[r²SCAN, with a core hole] Al2GeSe3Br2 [P-3m1], element: Se: average Se 3d5/2 core-electron binding energy (CEBE) in the core-hole approach = 55.70 eV, site-to-site spread in Se 3d5/2 binding energy (max − min) = 1.65 eV